| crystal | symmetry | case | functional | result |
|---|---|---|---|---|
| MgCdBe2S4 (magnesium cadmium beryllium sulfide) | P2221, no. 17 | - | DFT-r2SCAN | mean atomic volume 19 Å³ per atom |
| ScTi5N3 (scandium titanium nitride) | C2/m, no. 12 | neutral V(N) defect, N-rich chemical potentials | DFT-PBEsol | formation enthalpy 4.7 eV |
| CsGa(SeO4)2 | P-3, no. 147 | - | DFT-HSE06 | calculated min. direct gap 5.52 eV |
| Co9Ti3Si16B2O50 | Cm, no. 8 | - | r2SCAN+U+rVV10 | mean atomic volume 13 Å³ per atom |
| Cu3WAsSe3 | Pma2, no. 28 | - | DFT-r2SCAN | ρ 6.50 g/cm³; decomposition energy (negative if stable) 2 meV atom⁻¹; cohesive energy 4.05 eV atom⁻¹ |
| LuNi | Pnma | (210) surface, no spin | DFT-r2SCAN | surface energy per unit area 1.4 J/m2 |
| orthorhombic perovskite GdRhO3 | - | - | DFT-HSE06 | calculated band-gap energy 2.5 eV |
| V2CSb | R-3m, no. 166 | - | DFT-r2SCAN | ρ 7.09 g/cm³; decomposition energy (negative if stable) 93 meV atom⁻¹; cohesive energy 5.24 eV atom⁻¹; DOS at E_F 0.37 per eV per atom |